Calculated properties

- hydrogen-terminated silicon (111) with one Si-H bond per top-layer atom, etch step (*Si)SiHCl2 → *SiH + SiCl2(g) (SiCl2 leaving), 1.15 nm² cell: r2SCAN+rVV10 (remark: its k-points omit Γ, so the gap may be too wide) vacuum-aligned HOMO level of the starting slab -5.31 eV, lowest unoccupied level of the slab relative to the vacuum level before reaction -3.88 eV, top of the slab's occupied states relative to vacuum at the end of the step, with any evolved gas removed -5.05 eV
- α-cristobalite SiO2(101) with 4.9 single silanols per nm², etch step (*O)3SiH + HCl(g) → (*O)2SiHCl + *OH (HCl breaking the Si-O back bond), 1.63 nm² cell: r2SCAN+rVV10 vacuum-aligned HOMO level of the starting slab -8.08 eV, lowest unoccupied level of the slab relative to the vacuum level before reaction -1.38 eV, Δμ_⊥ per cell (initial surface → TS, outward positive) -0.24 e Å